AlTaIn2B8 in P6/mmm, #191
functional: MS0
density of states within about 0.4 eV of the Fermi level: 0.260 states/eV per atom

AlGa3As2Sb2 in P3m1, #156
functional: HSE06
remark: doubtful: the gap is so narrow that the bands may be inverted
mean electron mass: 0.05 m_e

Cu3Sr in R-3m, #166
functional: r²SCAN
resistivity times mean free path, ρλ (in the basal plane): 11.44 10⁻¹⁶ Ω m²
resistivity times mean free path, ρλ (along c): 44.34 10⁻¹⁶ Ω m²

PtSrO3 in Imma, #74, -1% biaxial strain in the (100) plane
functional: AM05
remark: doubtful: the gap is so narrow that the bands may be crossed or inverted
calculated smallest direct gap: 0.173 eV

AuLa2Ba in P4mm, #99
functional: PBEsol
elastic Debye temperature: 146.3 K

CoCrTa2 in Fm-3m, #225, on the lattice of Ta2CrRu
functional: MACE-MPA-0 (machine-learned potential)
remark: without LO-TO splitting
top optical phonon: 208 cm-1

Mg2LaZn2 in I4/mmm, -2% biaxial strain in the (110) plane
functional: HSE06
lowest optical phonon at the zone centre (negative if imaginary): 94.92 cm⁻¹

HgK2Te2 in I4/mmm, #139
functional: LDA
median energy of the optical transitions: 4.119 eV
hole mass (harmonic mean over directions): 0.627 m_e